| formula | case | method | remark | gain in integrated IR intensity per cell, taken as that of one line of matching height [km/mol] |
|---|---|---|---|---|
| bare α-quartz SiO2(0001), closed by siloxane bridges | gain peak (mostly the rock of CH3 bonded to N; the highest in wavenumber of 3 such) in the infrared difference spectrum (after less before, reacting groups only, field normal to the surface, 20 cm-1 line width) of the step Hf(NEtMe)4 → Hf(NEtMe)3* + NEtMe*, 1.4 nm² cell | r2SCAN+rVV10 | not checked against measurements; the product may have lower forms | 5.8 |
| unpassivated Si(100) reconstructed into asymmetric dimers with p(2×2) periodicity | gain peak (mostly the symmetric N-C stretch of CH3 bonded to N) in the infrared difference spectrum (after less before, reacting groups only, field normal to the surface, 20 cm-1 line width) of the step SiMe3(NMe2) → SiMe3* + NMe2*, 1.2 nm² cell | r2SCAN+rVV10 | not checked against measurements; this method's intensities are noisy on Si and Ge, and weak ones by twofold or more; the product may have lower forms | 22 |